Simulation summary

When ZrPdPtAu in I-4m2 is calculated with r²SCAN, the free-carrier plasma frequency is 4.55 eV, the RMS Fermi velocity is 6.48 ×10⁵ m/s, the ρλ is 16.1 ×10⁻¹⁶ Ω m², the minimum unscreened plasma frequency is 4.37 eV, the maximum plasma frequency is 4.90 eV and the resistivity scaling figure of merit ρλ for the best axis is 13.7 ×10⁻¹⁶ Ω m².

When BaSrAuN in Cmcm is calculated with r2SCAN+rVV10, the n(Ba 5p) per atom summed over filled states is 6.0, the normalized first moment of the occupied Ba 5p projected density of states about the VBM is -12.78 eV, the n(Au 5d) per atom summed over filled states is 9.9, the normalized first moment of the occupied Au 5d projected density of states about the VBM is -3.86 eV, the n(N 2p) per atom summed over filled states is 4.7 and the normalized first moment of the occupied N 2p projected density of states about the VBM is -0.66 eV.

When NbMnGe in P-62m is calculated with r²SCAN, the average atomic basin volume of niobium from Bader analysis is 15.5 Å3, the average atomic basin volume of manganese from Bader analysis is 12.4 Å3 and the average atomic basin volume of germanium from Bader analysis is 18.2 Å3.

When SmIr2P2 in P4/nmm is calculated with r²SCAN, the minimum Ir–P interatomic distance is 2.33 Å and the minimum Sm–P interatomic distance is 3.10 Å.

When LaMg2Pt2 in I4/mmm is calculated with r²SCAN (remark: metallic, and in good metals electrons carry most of the heat), the electronic contribution to the thermal conductivity at 300 K (Wiedemann–Franz law) is 54 W m⁻¹ K⁻¹, the bulk-to-shear modulus ratio is 3.93, the longitudinal sound velocity is 3.67 km/s, the vt is 1.60 km/s, the mean sound speed is 1.81 km/s, the Debye temp. is 195 K and the minimum lattice contribution to the thermal conductivity is 0.50 W m⁻¹ K⁻¹.

We ran r²SCAN on Y5Ga2Sb in I4/mcm and found that its enthalpy of formation is -0.77 eV/atom.

When Er3Cu4Sn4 in C2/m is calculated with r²SCAN, the n(Er 5d) per atom summed over filled states is 2.2, the occupied Er 5d band centre relative to EF is -2.51 eV, the n(Cu 3d) per atom summed over filled states is 9.7, the occupied Cu 3d band centre relative to EF is -3.26 eV, the n(Sn 5s) per atom summed over filled states is 1.4 and the occupied Sn 5s band centre relative to EF is -7.99 eV.

When CsRb5Cl6 in C2/m is calculated with r2SCAN+rVV10, the E_hull is 14 meV atom⁻¹, the cohesion energy is 3.34 eV/atom and the crystal density is 2.96 g cm⁻³.

When Mg2TiSn in P4/mmm is calculated with r²SCAN, the ε1 at 633 nm is 4.6 and the imaginary relative permittivity (2nk) at 633 nm is 23.

We ran r²SCAN on TiFe2Ni in P4/mmm and found that its mean imaginary part of the interband dielectric function from 800 to 2500 nm is 29.

When Sc6Mn5Al7 in P6_3/mcm is calculated with r²SCAN, the calculated band gap is 0.00 eV.

We ran r²SCAN on Ca3IrSn3 in C2/m and found that its bulk modulus K is 55 GPa.

We ran r²SCAN on HfPt6In in P4/mmm and found that its Im ε_inter at ħω = 0.5 eV is 16, its Im ε_inter at ħω = 0.75 eV is 22, its Im ε_inter at ħω = 1 eV is 32, its Im ε_inter at ħω = 1.25 eV is 26, its Im ε_inter at ħω = 1.5 eV is 28 and its Im ε_inter at ħω = 2 eV is 34.

We ran r²SCAN on SrMnN2 in P2_1/c and found that its net magnetic moment μ is 0.00 Bohr magnetons per atom.

When BaAu2In2 in I4/mmm is calculated with r²SCAN, the reflectivity for light of wavelength 450 nm is 48 %, the reflectivity for light of wavelength 550 nm is 66 %, the reflectivity for light of wavelength 633 nm is 65 % and the reflectivity for light of wavelength 650 nm is 65 %.

When Tl3SCl in C2/m is calculated with r2SCAN+rVV10 shifted to the HSE06 gap, the static refractive index n(0) is 2.90, the high-frequency dielectric constant is 8.43, the n(589 nm) is 3.46, the long-wavelength refractive-index anisotropy is 0.282, the birefringence value (Δn) at λ = 589 nm is 0.484 and the direct optical absorption onset E_onset at 1 μm⁻¹ is 1.57 eV.